Crystal & Symmetry & Theory & Result \\
\hline
Li2AgLaI6 & R3 & r²SCAN+rVV10 & electrons per atom (filled shells, Ag 4d) 10; band centre from the valence band top (filled shells, Ag 4d) -2.44 eV; electrons per atom (filled shells, La 5d) 1.7; electrons per atom (filled shells, La 4f) 0.2; band centre from the valence band top (filled shells, La 4f) -1.07 eV; electrons per atom (filled shells, I 5p) 5.4 \\
orthorhombic Gd$_2$HfO$_5$ & Cmcm & r²SCAN & electrons per atom (filled shells, Gd 5d) 1.2; band centre from the valence band top (filled shells, Gd 5d) -2.26 eV; electrons per atom (filled shells, Gd 4f) 7.1; band centre from the valence band top (filled shells, Gd 4f) -1.87 eV; electrons per atom (filled shells, Hf 5d) 1.7; band centre from the valence band top (filled shells, Hf 5d) -2.70 eV \\
orthorhombic PdCu$_5$Au$_6$ & Cmmm & r²SCAN & electrons per atom (filled shells, Pd 4d) 9.5; band centre from the Fermi level (filled shells, Pd 4d) -2.51 eV; electrons per atom (filled shells, Cu 3d) 9.8; band centre from the Fermi level (filled shells, Cu 3d) -2.45 eV; electrons per atom (filled shells, Au 5d) 9.7; band centre from the Fermi level (filled shells, Au 5d) -4.75 eV \\
tetragonal Ba$_5$MgGa$_2$ & I4/mcm & r²SCAN & electrons per atom (filled shells, Ba 5p) 6.0; band centre from the Fermi level (filled shells, Ba 5p) -14.41 eV; electrons per atom (filled shells, Ga 4s) 1.5; band centre from the Fermi level (filled shells, Ga 4s) -5.55 eV; electrons per atom (filled shells, Ga 4p) 3.1; band centre from the Fermi level (filled shells, Ga 4p) -1.08 eV \\
orthorhombic K$_3$Zn(NO$_3$)Cl$_4$ & Pnma & r²SCAN & electrons per atom (filled shells, K 3p) 6.0; band centre from the valence band top (filled shells, K 3p) -11.68 eV; electrons per atom (filled shells, Zn 3d) 10; band centre from the valence band top (filled shells, Zn 3d) -5.29 eV; electrons per atom (filled shells, N 2p) 1.8; band centre from the valence band top (filled shells, N 2p) -7.69 eV \\
orthorhombic YRh$_6$Zn$_5$ & Immm & r²SCAN & electrons per atom (filled shells, Y 4d) 2.4; band centre from the Fermi level (filled shells, Y 4d) -2.80 eV; electrons per atom (filled shells, Rh 4d) 8.6; band centre from the Fermi level (filled shells, Rh 4d) -1.98 eV; electrons per atom (filled shells, Zn 3d) 10; band centre from the Fermi level (filled shells, Zn 3d) -6.77 eV \\
monoclinic C$_{11}$H$_{20}$N$_2$O & P2$_1$ & r²SCAN+rVV10 & electrons per atom (filled shells, C 2p) 2.9; band centre from the valence band top (filled shells, C 2p) -4.77 eV; electrons per atom (filled shells, H 1s) 0.7; band centre from the valence band top (filled shells, H 1s) -4.91 eV; electrons per atom (filled shells, O 2p) 4.7; band centre from the valence band top (filled shells, O 2p) -2.72 eV \\
orthorhombic Y$_2$ScRu$_3$ & Cmmm & r²SCAN & electrons per atom (filled shells, Y 4d) 2.1; band centre from the Fermi level (filled shells, Y 4d) -1.87 eV; electrons per atom (filled shells, Sc 3d) 1.7; band centre from the Fermi level (filled shells, Sc 3d) -1.66 eV; electrons per atom (filled shells, Ru 4d) 7.5; band centre from the Fermi level (filled shells, Ru 4d) -1.48 eV \\
monoclinic Bi$_{25}$MnO$_{40}$ & C2 & r²SCAN+U & electrons per atom (filled shells, O 2p) 5.0; band centre from the valence band top (filled shells, O 2p) -2.82 eV \\
MnAsSe & P21/c & r²SCAN & electrons per atom (filled shells, Mn 3d) 5.4; band centre from the Fermi level (filled shells, Mn 3d) -3.73 eV; electrons per atom (filled shells, As 4s) 1.8; band centre from the Fermi level (filled shells, As 4s) -10.98 eV; electrons per atom (filled shells, As 4p) 3.6; band centre from the Fermi level (filled shells, As 4p) -3.38 eV \\
Sr₂CdWO₆ & P2₁/c & r²SCAN & electrons per atom (filled shells, Cd 4d) 9.9; band centre from the valence band top (filled shells, Cd 4d) -6.25 eV; electrons per atom (filled shells, W 5d) 3.0; band centre from the valence band top (filled shells, W 5d) -3.94 eV; electrons per atom (filled shells, O 2p) 5.1; band centre from the valence band top (filled shells, O 2p) -1.92 eV \\
Cs4I2O9 & P63/mmc & r²SCAN & electrons per atom (filled shells, Cs 5p) 5.9; band centre from the valence band top (filled shells, Cs 5p) -6.35 eV; electrons per atom (filled shells, I 5p) 1.5; band centre from the valence band top (filled shells, I 5p) -5.55 eV; electrons per atom (filled shells, O 2p) 5.0; band centre from the valence band top (filled shells, O 2p) -1.91 eV \\
orthorhombic Zr$_3$Cu$_4$Ge$_4$ & Immm & r²SCAN & electrons per atom (filled shells, Zr 4d) 3.2; band centre from the Fermi level (filled shells, Zr 4d) -2.71 eV; electrons per atom (filled shells, Cu 3d) 9.7; band centre from the Fermi level (filled shells, Cu 3d) -4.03 eV; electrons per atom (filled shells, Ge 4s) 1.4; band centre from the Fermi level (filled shells, Ge 4s) -9.86 eV \\
tetragonal ScMg$_2$In$_5$ & I4/mmm & r²SCAN & electrons per atom (filled shells, Sc 3d) 2.0; band centre from the Fermi level (filled shells, Sc 3d) -1.70 eV; electrons per atom (filled shells, In 5s) 1.3; band centre from the Fermi level (filled shells, In 5s) -5.43 eV; electrons per atom (filled shells, In 5p) 2.3; band centre from the Fermi level (filled shells, In 5p) -3.26 eV \\
tetragonal La$_2$Ag$_4$Zn$_3$Ga & P-4m2 & r²SCAN & electrons per atom (filled shells, La 5d) 2.3; band centre from the Fermi level (filled shells, La 5d) -2.00 eV; electrons per atom (filled shells, La 4f) 0.2; band centre from the Fermi level (filled shells, La 4f) -1.49 eV; electrons per atom (filled shells, Ag 4d) 9.8; band centre from the Fermi level (filled shells, Ag 4d) -5.19 eV \\
monoclinic K$_4$GdNp$_3$O$_{12}$ & C2/m & r²SCAN+U & electrons per atom (filled shells, Np 6d) 1.6; band centre from the valence band top (filled shells, Np 6d) -3.86 eV; electrons per atom (filled shells, Np 5f) 3.6; band centre from the valence band top (filled shells, Np 5f) -2.07 eV; electrons per atom (filled shells, O 2p) 4.7; band centre from the valence band top (filled shells, O 2p) -2.85 eV \\
MoO3 & P6/mmm & r²SCAN & electrons per atom (filled shells, Mo 4d) 3.3; band centre from the valence band top (filled shells, Mo 4d) -4.53 eV; electrons per atom (filled shells, O 2p) 4.7; band centre from the valence band top (filled shells, O 2p) -2.77 eV \\
trigonal Ba$_3$ScTi$_2$O$_8$ & P-3m1 & r²SCAN+U & electrons per atom (filled shells, O 2p) 5.0; band centre from the Fermi level (filled shells, O 2p) -6.05 eV \\
trigonal LaPtSb & P3m1 & r²SCAN+rVV10 & electrons per atom (filled shells, Sb 5s) 1.5; band centre from the Fermi level (filled shells, Sb 5s) -9.96 eV; electrons per atom (filled shells, Sb 5p) 3.6; band centre from the Fermi level (filled shells, Sb 5p) -3.18 eV \\
rhombohedral Ba$_2$MgSbO$_6$ & R-3m & r²SCAN & electrons per atom (filled shells, Ba 5p) 5.9; band centre from the Fermi level (filled shells, Ba 5p) -10.43 eV; electrons per atom (filled shells, Sb 5s) 0.6; band centre from the Fermi level (filled shells, Sb 5s) -7.18 eV; electrons per atom (filled shells, Sb 5p) 1.0; band centre from the Fermi level (filled shells, Sb 5p) -3.94 eV \\
monoclinic MnFe$_6$Co$_2$ & C2/m & r²SCAN & electrons per atom (filled shells, Mn 3d) 5.8; band centre from the Fermi level (filled shells, Mn 3d) -1.98 eV; electrons per atom (filled shells, Fe 3d) 6.8; band centre from the Fermi level (filled shells, Fe 3d) -2.46 eV; electrons per atom (filled shells, Co 3d) 7.8; band centre from the Fermi level (filled shells, Co 3d) -2.53 eV \\
CaBe2P2 & P-3m1 & r²SCAN & electrons per atom (filled shells, P 3p) 4.1; band centre from the valence band top (filled shells, P 3p) -3.08 eV \\
Ag2InGa2 & P63/mmc & r²SCAN & electrons per atom (filled shells, Ag 4d) 9.7; band centre from the Fermi level (filled shells, Ag 4d) -5.52 eV; electrons per atom (filled shells, In 5s) 1.4; band centre from the Fermi level (filled shells, In 5s) -5.23 eV; electrons per atom (filled shells, In 5p) 2.0; band centre from the Fermi level (filled shells, In 5p) -3.06 eV \\
monoclinic Sr$_2$YbMoO$_6$ & P2$_1$/c & r²SCAN+U & electrons per atom (filled shells, Yb 5d) 1.2; band centre from the valence band top (filled shells, Yb 5d) -4.20 eV; electrons per atom (filled shells, Yb 4f) 13.2; band centre from the valence band top (filled shells, Yb 4f) -1.63 eV; electrons per atom (filled shells, Mo 4d) 3.5; band centre from the valence band top (filled shells, Mo 4d) -5.21 eV \\